First-principles data

[DFT (PBE)] Li6 O6 Te1 (R-3, rhombohedral), (10-11)-oriented surface, film thickness 10.0 Å: electron affinity χ = 2.27 eV
[r²SCAN+rVV10] monoclinic HfO2 (P21/c), (001) surface, 10.3 Å film: electron affinity χ = 3.21 eV; vs experiment: HfO2 (phase not stated): electron affinity = 2.7 eV